Computed values

Calculations on Au substituting for Rh in Zr2Rh (I4/mcm) (1 in 8) with DFT-r2SCAN yield a unit-cell parameter a of 6.542 Å, a unit-cell parameter c of 5.599 Å, a mean dopant-site bond length (CN = 10) of 2.857 Å and a volume change per atom of 0.544 %.

Calculations on a neutral Te vacancy in SnGe3Se3Te (Pm) (32-atom cell, from the pure elements) with rVV10 yield a defect formation energy of 1.76 eV.

Calculations on a V$_{\mathrm{Ge}}^{0}$ center (site 4 of 5) in ordered Sn$_{0.125}$Ge$_{0.625}$Si$_{0.25}$ (R3m, no. 160) (32-atom host supercell) with DFT (LDA) yield a DOS within ~0.4 eV of E$_{F}$ of 0.192 states/eV per atom.

Calculations on the (110) surface of NbP (I4$_{1}$md, no. 109) (7.1-Å-thick slab) with DFT-PBE yield an E$_{vac}$ − E$_{F}$ of 3.95 eV.

With PET-MAD-S 1.6 (machine-learned potential), we obtain for ordered Al$_{0.8}$In$_{0.2}$P$_{0.6}$Sb$_{0.4}$ (Cm, no. 8) a cell volume per atom of 24.9 Å^3/atom.

Calculations on Al$_{6}$VGaO$_{12}$ (R3, no. 146) with AM05 (remark: doubtful: it includes the strain energy of another functional's geometry) yield an E$_{mix}$ (ref. Al$_{3}$GaO$_{6}$ and Al$_{3}$VO$_{6}$, both R-3) of 23.51 meV atom⁻¹.

With DFT-PBEsol, we obtain for ordered Ge$_{2}$Sn$_{0.5}$Si$_{0.5}$N$_{4}$ (Pm, no. 6) a cell volume per atom of 12.8 Å^3/atom.

Calculations on a two-dimensional (2D) nanosheet of Sn$_{3}$PtS$_{2}$Se$_{6}$ with HSE03 (remark: doubtful) yield an EA of 4.88 eV.

With DFT-PBEsol, we obtain for the (010) surface of W3Mo2 (Fmmm) (9.0 Å film) a DOS within ~0.2 eV of E$_{F}$ of 0.852 states/eV per atom.

With DFT-r2SCAN, we obtain for Ga$_{2}$AlN$_{2}$P (P3m1, no. 156) a DOS within ~0.4 eV of E$_{F}$ of 0.051 states/eV per atom.

With DFT (LDA), we obtain for fcc Au a DOS within ~0.4 eV of E$_{F}$ of 0.309 states/eV per atom, a free-carrier plasma energy averaged over all directions of 9.060 eV and a ρ × λ (directional average) of 8.387 10⁻¹⁶ Ω m². As measured, Au (Fm-3m) has a plasma energy of 9.1 eV (Drude plasma energy).

With DFT-r2SCAN, we obtain for the (001) surface of Al$_{4}$GeO$_{8}$ (C2/m, no. 12) (15.1-Å-thick slab) a valence band maximum below the vacuum level of 6.87 eV.